{"formula": "ZrBe2", "sg": "P6/mmm", "case": "r2SCAN structure", "xc": "HSE06 + Boltzmann transport with a constant mean free path", "remark": "not checked against measurements; the lattice has imaginary phonons at 295 K in one or more functionals", "transverse orbital magnetoresistance Δρ/ρ (averaged over three axes, with field times mean free path at 100 T nm) [%]": 0.25, "transverse orbital magnetoresistance Δρ/ρ (averaged over three axes, with field times mean free path at 1000 T nm) [%]": 12, "longitudinal orbital magnetoresistance Δρ/ρ (averaged over three axes, with field times mean free path at 100 T nm) [%]": 0.096, "longitudinal orbital magnetoresistance Δρ/ρ (averaged over three axes, with field times mean free path at 1000 T nm) [%]": 3.8}